With r2SCAN+rVV10, we obtain for a short-circuited TiN(111)/Al$_{0.67}$Sc$_{0.33}$N(0001)/TiN(111) capacitor with a wurtzite film and Ti-terminated electrodes (8 cation planes thick, ordered alloy with zigzag chains of the rarer cation, rock-salt TiN strained to fit the film, abrupt single-domain model, polarized from bottom to top, with one added N atom in the bottom electrode, one per 55 Å², neutral cell) (remark: not checked against measurements; the electrode is strained by up to 5.6%; an electrode reconstructed; the added atom left the layer that it was put in) an added-N formation energy with N$_{2}$ at 0 K as reference, no corrections of 5.12 eV, a number of electrons accepted from the defect by the atoms of the bottom electrode itself, from Bader charge analysis of -0.94, an electrons transferred from defect to top-electrode atoms (Bader) of 0.35, a Bader charge of the added N of -0.98 e and a depth of the added N past the electrode's first metal plane of -25.71 Å.